With r2SCAN meta-GGA, we obtain for Ca1 Ge2 Zn4 in P2/m, No. 10 a mean Bader basin volume (Ca) of 14.2 Å³, a mean Bader basin volume (Zn) of 15.4 Å³ and a mean Bader basin volume (Ge) of 24.1 Å³. Calculations on Cr1 F4 Fr1 in P-62m, No. 189 with r2SCAN+U yield a mean Bader basin volume (Fr) of 37.5 Å³, a mean Bader basin volume (Cr) of 7.5 Å³ and a mean Bader basin volume (F) of 14.9 Å³.